Computed values

tetragonal Al5Co2Ta (space group I4/mmm) by HISS -> electronic density of states near the Fermi level (within about 0.2 eV) 0.102 states/eV per atom
tetragonal Ga4CuIr3La2 (space group P-4m2), -1% biaxial strain in the (110) plane by r²SCAN -> electronic density of states near the Fermi level (within about 0.2 eV) 0.677 states/eV per atom, mean in-plane stress σ_∥ (positive = tensile) -0.472 GPa
θ-TaN, -3.6% biaxial strain in the (10-10) plane by PBEsol -> electronic density of states near the Fermi level (within about 0.2 eV) 0.053 states/eV per atom, ΔE vs. the undeformed cell 77.24 meV atom⁻¹, mean in-plane stress σ_∥ (positive = tensile) -34.21 GPa
tetragonal CoRuSc4 (space group I422), at 2 GPa by r²SCAN -> electronic density of states near the Fermi level (within about 0.2 eV) 0.915 states/eV per atom
tetragonal ordered AuMg0.5Zn0.5 (space group P4/mmm) by r²SCAN -> electronic density of states near the Fermi level (within about 0.2 eV) 0.233 states/eV per atom, average v_F 13.31 10⁵ m/s
trigonal Al4CoNi (space group P3m1) by PBEsol+SOC (remark: doubtful) -> electronic density of states near the Fermi level (within about 0.2 eV) 0.486 states/eV per atom
Y3As2 (space group R-3m) by vdW-DF3-opt1 -> electronic density of states near the Fermi level (within about 0.2 eV) 0.811 states/eV per atom
V2AlN (space group P63/mmc) by r2SCAN+rVV10 -> electronic density of states near the Fermi level (within about 0.2 eV) 0.623 states/eV per atom